DFT results

formula, system, theory, remark, result
"Si(100)-(2×1), with one H on each dimer atom", "reaction Si-H* + Zr(NEtMe)4 → Si-NEtMe* + ZrH(NEtMe)3 (ligand's swap with surface hydrogen), 1.18 nm² cell", r²SCAN+rVV10, crowded by its periodic images; the saddle covers only part of the step, "ZPE(TS) − ZPE(adsorbed reactants) -0.01 eV; ΔE_ZPE of the TS, referenced to infinitely separated reactants -0.01 eV"
β-Si3N4(0001) with 6.0 Si-H and 6.0 NH per nm², "etch step (*N)2(*NH)SiH + HF(g) + NH3(g) → (*N)2SiHF···*NH2 + NH3(g) (HF adding across the Si-N back bond (to *NH), with NH3 as the proton's relay), 1.50 nm² cell", r²SCAN+rVV10, -, change in zero-point energy from the adsorbed reactant to the transition state 0.00 eV; vibrational zero-point correction to the saddle-point energy relative to the infinitely separated reactants 0.16 eV; zero-point energy correction to the co-adsorption energy of the two reactant molecules 0.16 eV; ΔZPE of reaction (isolated reactants to isolated products) 0.17 eV
OH-terminated α-cristobalite SiO₂(101) with 4.9 OH nm⁻² as single silanols, "reaction O-W(NtBu)2(NMe2)* + H2O + H2O → O-W(NtBu)2(OH)* + HNMe2 + H2O (co-reactant's ligand exchange; following O-H* + W(NtBu)2(NMe2)2 → O-W(NtBu)2(NMe2)* + HNMe2; the grafted W is bonded to one O of the surface), lateral cell size 1.63 nm²", r²SCAN+rVV10, -, "ZPE(TS) − ZPE(adsorbed reactants) -0.03 eV; ΔE_ZPE of the TS, referenced to infinitely separated reactants 0.13 eV; zero-point correction to the co-adsorption energy of both molecules before reaction 0.16 eV; ΔZPE (separated reactants → separated products) 0.06 eV"
H-terminated Ge(111) (one H per surface Ge atom), "etch step (*Ge)SiHCl2 + HCl(g) → *GeH + SiHCl3(g) (HCl breaking the last Si-Ge back bond), 1.25 nm² slab model", r²SCAN+rVV10, -, change in zero-point energy from the adsorbed reactant to the transition state -0.03 eV; vibrational zero-point correction to the saddle-point energy relative to the infinitely separated reactants -0.02 eV; zero-point energy correction to the adsorption energy prior to reaction 0.02 eV; ΔZPE of reaction (isolated reactants to isolated products) 0.05 eV